GGA-PBEsol gives a (110) film of Ca3SnSe4 (about 12 Å thick ({100} on the underlying cubic axes), with Zn for the outermost Ca) (remark: doubtful) a WF of 5.32 eV.
rev-vdW-DF2 gives a two-dimensional crystal of HfTi2Te6 [P-31m, no. 162] (2 ML) (remark: doubtful) a WF of 4.95 eV.